Calculated properties

| compound | system | method | remark | result |
|---|---|---|---|---|
| a single Co adatom on Si(111), with one CH3 on each top Si atom | unreacted with the surface | HSE06+D3(BJ)//r2SCAN+rVV10 | the same calculation in r2SCAN+rVV10 missed its lab check; an atom lies within the surface | E_b = E_slab + E_atom − E_slab+atom 1.97 eV |
| gaseous GeMeBr2 | name: dibromo(methyl)germanium | ωB97M-V//ωB97X-D3(BJ) | not checked against measurements | IP_vert 8.52 eV; adiabatic ionization energy 7.48 eV; vertical EA 2.14 eV; AEA 3.02 eV; VDE of the anion 3.58 eV |
| N2(a) → 2 N(a), NiSi(111), Ni/Si termination | - | RPBE//rev-vdW-DF2 | not checked against measurements | reaction energy at infinite separation of the adsorbed species -1.17 eV |
| dangling bond of O3≡Si• type near the SiO2/Si0.75Ge0.25(001) interface (Si0.75Ge0.25 strained to Si) | 3.6 Å into the amorphous SiO2 from interface 2, total charge 0, reaction: Si-H + HF → Si-F + H2 | r2SCAN | one path at one site in one model; not checked against measurements | activation energy of the forward reaction 1.62 eV |
| Heusler GaNi2Sc | orientation-averaged, single crystal, diffuse surface scattering (p = 0) | PBEsol + a Boltzmann size-effect model | not checked against measurements; its bulk resistivity comes from a calculation that missed its lab check | line resistivity at 295 K (5 nm CD, aspect ratio 1) 37.7 micro-ohm cm; line resistivity at 295 K (10 nm CD, aspect ratio 1) 28.2 micro-ohm cm; line resistivity at 295 K (20 nm CD, aspect ratio 1) 23.5 micro-ohm cm; line resistivity at 295 K (50 nm CD, aspect ratio 1) 21.0 micro-ohm cm |
| the gas-phase reaction Ni(CH2CHCH2)Cp → NiHCp + CH2CCH2 | - | r2SCAN-D4//PBE0-D3(BJ) | not checked against measurements | enthalpy of reaction at 298 K 291.4 kJ mol⁻¹ |
| (2×2)-O_hcp/Ru(0001) at θ_O = 0.25 | Si atom (in C3H9Si; bonded to 3 C, and to O of the surface) of the adsorbed product of the step SiMe3(NMe2) → SiMe3* + NMe2*, areal coverage of 0.99 per square nanometer | RPBE ΔSCF on r2SCAN+rVV10 geometries | its lab check passed, but had no case like this; the product may have lower forms | Si 2p3/2 binding energy (referenced to the Fermi level, calibrated to one measured line) 100.73 eV |
| gaseous FeCp(NH2)⁺ | quartet, cation of: amido(cyclopentadienyl)iron | ωB97X-D3(BJ) | a structure keeps a stray imaginary mode | E_ZPE 2.962 eV |